{"compound": "VNi4Ir", "space_group": "C2/m", "method": "DFT (r2SCAN)", "field gradient Vzz (V) [×10²¹ V/m²]": -1.11, "field gradient's asymmetry (V)": 0.23, "quadrupole coupling size (V) [MHz]": 1.40, "highest NQR line (V) [MHz]": 0.299}
{"compound": "In2TiZn", "space_group": "P4/mmm, tetragonal", "method": "DFT (r2SCAN)", "formation energy [eV per atom]": -0.17}
{"compound": "Au6GaZn2", "space_group": "C2/m, monoclinic", "method": "DFT (r2SCAN)", "nearest neighbours (Au–Ga) [Å]": 2.61, "nearest neighbours (Au–Zn) [Å]": 2.71}
{"compound": "InRh2Y5", "space_group": "I4/mcm, tetragonal", "method": "DFT (r2SCAN)", "states at the Fermi level per eV per atom of its element (Y 4d)": 0.91, "states at the Fermi level per eV per atom of its element (Rh 4d)": 0.31, "states at the Fermi level per eV per atom of its element (In 5s)": 0.016, "states at the Fermi level per eV per atom of its element (In 5p)": 0.58}
{"compound": "C16H16CdO10S", "space_group": "C2", "method": "DFT (r2SCAN)", "r2SCAN gap without the coupling [eV]": 3.83}
{"compound": "Ir5O15Sr6", "space_group": "R32, rhombohedral", "method": "DFT (r2SCAN)", "electron density of states mass [m_e]": 8.4, "effective density of conduction states at 300 K [per cm³]": 6.1e+20, "distance to the next conduction band of its spin [eV]": 0.19, "distance to the conduction bottom of the other spin [eV]": 0.25, "hole mass [m_e]": 9.5, "hole density of states mass [m_e]": 8.9}
{"compound": "Cr2F12Zn", "space_group": "P-1, triclinic", "method": "r2SCAN+U+rVV10", "magnetisation [T]": 0.13}
{"compound": "CaC8O4F4·4H2O", "space_group": "P21/m", "method": "hybrid DFT (HSE06)", "theoretical least direct gap [eV]": 4.63, "theoretical band gap with spin-orbit coupling [eV]": 4.56}
{"compound": "Co3MnPt4", "space_group": "Pmma, orthorhombic", "method": "DFT (r2SCAN)", "states at the Fermi level [per eV per atom]": 0.54}
{"compound": "Al2GaLaPt", "space_group": "I4mm, tetragonal", "method": "DFT (r2SCAN)", "interband ε2 (0.5 eV)": 44, "interband ε2 (0.75 eV)": 48, "interband ε2 (1 eV)": 41, "interband ε2 (1.25 eV)": 26, "interband ε2 (1.5 eV)": 26, "interband ε2 (2 eV)": 20}
{"compound": "GaLa4NSb", "space_group": "Cmcm, orthorhombic", "method": "r2SCAN+rVV10", "permittivity at 633 nm (ε1)": 1.7, "permittivity at 633 nm (ε2)": 12}
{"compound": "Ba2CaPd9", "space_group": "R-3m", "method": "DFT (r2SCAN)", "log moment slope with log volume": 13.9, "hydrostatic bulk modulus [GPa]": 97.2}
{"compound": "CdI2-type SiS2", "space_group": "P-3m1", "method": "r2SCAN+rVV10", "gap slope with pressure [meV/GPa]": -9.9, "theoretical gap slope with log volume [eV]": 0.28, "theoretical least direct gap slope with log volume [eV]": -0.04, "hydrostatic bulk modulus [GPa]": 28.0}
{"compound": "LiTl2VO4", "space_group": "Cmc21", "method": "r2SCAN shifted to the HSE06 gap", "onset of direct absorption at 1 per μm [eV]": 4.41, "theoretical onset above band gap [eV]": 0.18, "onset of direct absorption at 10 per μm [eV]": 4.45, "direct absorption at 589 nm [per μm]": 0.00, "efficiency of an ideal solar cell 0.5 μm thick by direct absorption [%]": 0.0}
{"compound": "Fr2GdI6Na", "space_group": "Fm-3m, cubic", "method": "r2SCAN+rVV10", "Curie Weiss temperature [K]": -0.85}
{"compound": "C2Hf4Ni", "space_group": "Cmcm, orthorhombic", "method": "DFT (r2SCAN)", "reflectance (450 nm) [%]": 40, "reflectance (550 nm) [%]": 46, "reflectance (633 nm) [%]": 47, "reflectance (650 nm) [%]": 48}